monoclinic ordered HfS0.5Te1.5 (C2/m) was studied in r²SCAN+SOC (remark: doubtful: it includes the strain energy of another functional's geometry), where its ΔE_f equals -1.18 eV atom⁻¹.
Within HSE06 hybrid DFT, orthorhombic Zn3V2O8 (Cmce) is found to have a ΔE_f of -2.02 eV atom⁻¹.
tetragonal Nb5SiAs2 (I4/mcm) was studied in PET-MAD-S 1.6 (machine-learned potential), where its ΔE_f equals -0.70 eV atom⁻¹.
tetragonal ScTa8 (I4/mmm) was studied in HSE06 hybrid DFT, where its ΔE_f equals 0.11 eV atom⁻¹.